Calculated properties

* the gas-phase dissociative ionization e⁻ + PtOBr2 → PtBr2 + O⁺ + 2 e⁻: CCSD(T)//ωB97X-D3(BJ) (remark: not checked against measurements; a ground state's spin is unsure) thermochemical threshold energy at 0 K 16.02 eV
* amorphous HfO2 with 6.7 OH/nm², reaction O-H* + HfI4 → O-HfI3* + HI at a full inhibitor layer of butylphosphonic acid (bound by BuPO3H2 + OH* → PC4H10O3* + H2O; 3.3 per nm²), less one molecule per cell,, surface cell area 1.19 nm²: HSE06-D3(BJ)//r2SCAN+rVV10 (remark: not checked against measurements; from a constrained structure, not a true saddle; one patch of a glass that a learned potential made; the products lie above the transition state) transition-state energy (relative to the separated reactants) -1.03 eV, shift of the transition-state energy by the inhibitor (inhibited less uninhibited surface, each at its best site) 1.58 eV